Calculated properties

With PBE, we obtain for monoclinic ordered Hf₀.₂₅Zr₀.₂₅Ti₀.₅O₂ [Pm, monoclinic] (+1.5% shear strain between [100] and [010]) (remark: doubtful) a directionally averaged hole effective mass (harmonic mean) of 6.088 m0.

With PBEsol, we obtain for cubic Ba₂ZrPbO₆ [Fm3̄m, cubic] (-1.5% biaxial strain in the (111) plane) (remark: doubtful) a directionally averaged hole effective mass (harmonic mean) of 1.233 m0.

With r2SCAN, we obtain for trigonal HfSiC₂ [P3m1, trigonal] (-1.5% biaxial strain in the (11-20) plane) (remark: doubtful) a directionally averaged hole effective mass (harmonic mean) of 0.973 m0.

Calculations on trigonal YAlN₂ [P3m1, trigonal] with LDA yield a directionally averaged hole effective mass (harmonic mean) of 1.864 m0.

With PBE, we obtain for tetragonal LaScNb₂O₈ [I4̄, tetragonal] a directionally averaged hole effective mass (harmonic mean) of 1.730 m0.

Calculations on TiSn2S6 [P-3m1] (-1.2% biaxial strain in the (0001) plane) with PBE+D3(BJ) (remark: doubtful) yield a directionally averaged hole effective mass (harmonic mean) of 0.982 m0.

Calculations on InScN2 [P3m1] with PBE (remark: doubtful) yield a directionally averaged hole effective mass (harmonic mean) of 0.598 m0.

Calculations on a nanosheet of ordered Sn₀.₅Ge₀.₅Se₁.₂₅S₀.₇₅ (+2.4% biaxial strain in its plane) with LDA yield a directionally averaged hole effective mass (harmonic mean) of 0.391 m0.

Calculations on orthorhombic ordered Hf₀.₂₅Zr₀.₇₅O₂ [Amm2, orthorhombic] (+0.5% biaxial strain in the (010) plane) with PBE (remark: doubtful) yield a directionally averaged hole effective mass (harmonic mean) of 1.221 m0.

With vdW-DF-cx, we obtain for trigonal ordered Na₀.₇₅Li₀.₂₅S [P3̄m1, trigonal] (+1.2% biaxial strain in the (0001) plane) (remark: doubtful) a directionally averaged hole effective mass (harmonic mean) of 1.220 m0.

With LDA, we obtain for hexagonal lithium peroxide [P6₃/mmc, hexagonal] (+0.75% biaxial strain in the (0001) plane) (remark: doubtful) a directionally averaged hole effective mass (harmonic mean) of 2.564 m0.

Calculations on ReO3-type tungsten trioxide (-0.75% biaxial strain in the (110) plane) with PBEsol (remark: doubtful) yield a directionally averaged hole effective mass (harmonic mean) of 1.682 m0.